Crystal & Space group & Method & Remark & Result \\
\hline
monoclinic Cu2Mn & P2_1/m & SevenNet-l3i5 (machine-learned potential) & doubtful: it relaxed to a cell whose proportions differ from the given one's by over 8% & bulk modulus 96 GPa \\
orthorhombic Al2CuPd6 & Fmmm & DFT (LDA) & doubtful: it includes the strain energy of another functional's geometry & formation energy -0.61 eV per atom \\